Simulation summary

* lanthanum rhodium selenide (LaRhSe3) [Pnma], temperature: 600, bands: hse06: Boltzmann transport with scattering in proportion to the density of states (r2SCAN's bands fitted to HSE06's, with spin-orbit coupling) undoped Seebeck coefficient at 600 K (scattering rate proportional to the DOS) 482 μV K⁻¹
* lead tin telluride (PbSnTe2) [R-3m], temperature: 600, bands: hse06: Boltzmann transport with scattering in proportion to the density of states (r2SCAN's bands fitted to HSE06's, with spin-orbit coupling) undoped Seebeck coefficient at 600 K (scattering rate proportional to the DOS) -8 μV K⁻¹